Q: What does HSE give for double perovskite LiLa2NbO6 (+3% shear, axes [001] and [010])?
A: The average nearest-neighbor distance ⟨d_NN⟩ is 2.076 Å, the shortest Li–X distance (X in the first shell) is 2.148 Å and the longest Li bond length in the first coordination shell is 2.242 Å.